Q: What does r²SCAN give for AgIn4Sn [Fddd]?
A: The distance between the nearest silver and indium atoms is 3.09 Å and the distance between the nearest silver and tin atoms is 3.09 Å.

Task: estimate the r²SCAN result for PuScSrO6 [P-31c].
Answer: distance between the nearest plutonium and oxygen atoms 2.00 Å, distance between the nearest scandium and oxygen atoms 2.11 Å and distance between the nearest strontium and oxygen atoms 2.54 Å

Task: estimate the r²SCAN result for Ge<sub>4</sub>HfLa<sub>2</sub>Pt<sub>3</sub> [P-4m2].
Answer: distance between the nearest platinum and germanium atoms 2.51 Å, distance between the nearest hafnium and germanium atoms 2.69 Å and distance between the nearest lanthanum and platinum atoms 3.31 Å

Q: What does r²SCAN give for CuGaSc [P6<sub>3</sub>/mmc]?
A: The distance between the nearest copper and gallium atoms is 2.44 Å and the distance between the nearest scandium and copper atoms is 2.91 Å.

Q: What does r2SCAN+rVV10 give for Br<sub>5</sub>Ca<sub>3</sub>Cl [Cmmm]?
A: The distance between the nearest calcium and chlorine atoms is 2.75 Å and the distance between the nearest calcium and bromine atoms is 2.86 Å.

Q: What does r²SCAN give for AsCrNi [Pnma]?
A: The distance between the nearest nickel and arsenic atoms is 2.32 Å and the distance between the nearest chromium and arsenic atoms is 2.53 Å.

Task: estimate the r²SCAN result for LuSc3(BO3)4 [P-1].
Answer: distance between the nearest boron and oxygen atoms 1.37 Å, distance between the nearest scandium and oxygen atoms 2.09 Å and distance between the nearest lutetium and oxygen atoms 2.22 Å

Q: What does r2SCAN+U give for K<sub>2</sub>O<sub>12</sub>VW<sub>3</sub> [C2/m]?
A: The distance between the nearest tungsten and oxygen atoms is 1.87 Å, the distance between the nearest vanadium and oxygen atoms is 1.90 Å and the distance between the nearest potassium and oxygen atoms is 2.96 Å.

Task: estimate the r²SCAN result for La4YC10 [Fmmm].
Answer: minimum C–C interatomic distance 1.29 Å, distance between the nearest yttrium and carbon atoms 2.60 Å and distance between the nearest lanthanum and carbon atoms 2.61 Å

Task: estimate the r²SCAN result for cubic CdO<sub>6</sub>Sr<sub>2</sub>W.
Answer: distance between the nearest tungsten and oxygen atoms 1.91 Å, distance between the nearest cadmium and oxygen atoms 2.21 Å and distance between the nearest strontium and oxygen atoms 2.91 Å

Task: estimate the r²SCAN result for Mg<sub>3</sub>MnN<sub>3</sub> [P6<sub>3</sub>/mmc].
Answer: distance between the nearest manganese and nitrogen atoms 1.76 Å and distance between the nearest magnesium and nitrogen atoms 2.12 Å

Task: estimate the r²SCAN result for GaNi<sub>6</sub>Zn [P4/mmm].
Answer: distance between the nearest nickel and gallium atoms 2.50 Å, minimum Ni–Ni interatomic distance 2.50 Å and distance between the nearest nickel and zinc atoms 2.50 Å

Q: What does r²SCAN give for Fe2PtGe [P4/mmm]?
A: The minimum Fe–Fe interatomic distance is 2.61 Å and the distance between the nearest platinum and germanium atoms is 2.61 Å.

Q: What does r²SCAN give for CuHfPd<sub>2</sub> [Pmmn]?
A: The distance between the nearest hafnium and palladium atoms is 2.71 Å and the distance between the nearest palladium and copper atoms is 2.73 Å.

Task: estimate the r²SCAN result for C<sub>2</sub>Cr<sub>3</sub>Ga [P6<sub>3</sub>/mmc].
Answer: distance between the nearest chromium and carbon atoms 1.97 Å and distance between the nearest chromium and gallium atoms 2.71 Å

Q: What does r2SCAN+rVV10 give for C9H14O4S [P-1]?
A: The distance between the nearest carbon and hydrogen atoms is 1.08 Å, the distance between the nearest carbon and oxygen atoms is 1.21 Å, the distance between the nearest oxygen and sulfur atoms is 1.43 Å and the minimum C–C interatomic distance is 1.47 Å.

Task: estimate the r²SCAN result for Ca<sub>2</sub>Ir [C2/m].
Answer: minimum Ir–Ir interatomic distance 2.53 Å and distance between the nearest calcium and iridium atoms 2.96 Å

Q: What does r²SCAN give for Eu<sub>5</sub>S<sub>12</sub>Sn<sub>3</sub> [Pmc2<sub>1</sub>]?
A: The distance between the nearest tin and sulfur atoms is 2.44 Å and the distance between the nearest europium and sulfur atoms is 2.82 Å.

Q: What does r²SCAN give for Cs<sub>2</sub>H<sub>5</sub>MgRb [Immm]?
A: The distance between the nearest magnesium and hydrogen atoms is 2.03 Å, the distance between the nearest cesium and hydrogen atoms is 2.94 Å and the distance between the nearest rubidium and hydrogen atoms is 3.12 Å.

Q: What does r2SCAN+rVV10 give for Al<sub>2</sub>Li<sub>2</sub>SeTe<sub>3</sub> [C2]?
A: The distance between the nearest aluminum and selenium atoms is 2.41 Å, the distance between the nearest lithium and selenium atoms is 2.56 Å and the distance between the nearest aluminum and tellurium atoms is 2.61 Å.

Q: What does r²SCAN give for CoCr [Cm]?
A: The minimum Co–Co interatomic distance is 2.41 Å and the minimum Cr–Cr interatomic distance is 2.42 Å.

Q: What does r2SCAN+rVV10 give for CaSe<sub>2</sub> [Pa-3]?
A: The minimum Se–Se interatomic distance is 2.38 Å and the distance between the nearest calcium and selenium atoms is 2.95 Å.

Q: What does r²SCAN give for HfRhZr [P4/mmm]?
A: The distance between the nearest hafnium and rhodium atoms is 2.83 Å and the distance between the nearest zirconium and rhodium atoms is 2.85 Å.

Q: What does r²SCAN give for Cr2Pd8Cu [C2/m]?
A: The distance between the nearest chromium and palladium atoms is 2.66 Å and the distance between the nearest palladium and copper atoms is 2.67 Å.

Q: What does r²SCAN give for CaNi<sub>3</sub>Zn<sub>2</sub> [P6/mmm]?
A: The distance between the nearest nickel and zinc atoms is 2.43 Å and the distance between the nearest calcium and zinc atoms is 2.95 Å.

Task: estimate the r²SCAN result for AsLa<sub>2</sub>Ni<sub>2</sub>Sb [P-6m2].
Answer: distance between the nearest nickel and arsenic atoms 2.47 Å, distance between the nearest nickel and antimony atoms 2.47 Å and distance between the nearest lanthanum and nickel atoms 3.18 Å

Q: What does r2SCAN+rVV10 give for Ag<sub>2</sub>BaSe<sub>2</sub>SiTe<sub>2</sub> [Fmm2]?
A: The distance between the nearest silicon and selenium atoms is 2.27 Å, the distance between the nearest silicon and tellurium atoms is 2.51 Å, the distance between the nearest silver and tellurium atoms is 2.77 Å and the distance between the nearest barium and selenium atoms is 3.43 Å.

Task: estimate the r²SCAN result for NiP<sub>2</sub>Zr<sub>3</sub> [Pnma].
Answer: distance between the nearest nickel and phosphorus atoms 2.22 Å, distance between the nearest zirconium and nickel atoms 2.67 Å and distance between the nearest zirconium and phosphorus atoms 2.69 Å

Q: What does r2SCAN+rVV10 give for Ba2YAg5Se6 [C2/m]?
A: The distance between the nearest silver and selenium atoms is 2.52 Å, the distance between the nearest yttrium and selenium atoms is 2.88 Å and the distance between the nearest barium and selenium atoms is 3.27 Å.

Q: What does r2SCAN+rVV10 give for Rb2Np2PuSe6 [C2/m]?
A: The distance between the nearest plutonium and selenium atoms is 2.88 Å, the distance between the nearest neptunium and selenium atoms is 2.90 Å and the distance between the nearest rubidium and selenium atoms is 3.45 Å.

Task: estimate the r²SCAN result for La<sub>4</sub>RuSn [C2/c].
Answer: distance between the nearest lanthanum and ruthenium atoms 2.75 Å and distance between the nearest lanthanum and tin atoms 3.30 Å

Q: What does r²SCAN give for AgY<sub>2</sub>Zn<sub>3</sub> [Fmmm]?
A: The minimum Zn–Zn interatomic distance is 2.54 Å, the distance between the nearest silver and zinc atoms is 2.64 Å, the distance between the nearest yttrium and zinc atoms is 3.10 Å and the distance between the nearest yttrium and silver atoms is 3.13 Å.